Computed values

| Crystal | Space group | Method | Result |
|---|---|---|---|
| SrH₂F₄ | Fddd | GGA-PBEsol | mean electronic relative permittivity 2.022; long-wavelength refractive index (mean over directions) 1.422 |
| WC-type ZrTe | - | HSE06 hybrid DFT | density of states within about 0.2 eV of the Fermi level 0.086 states/eV per atom |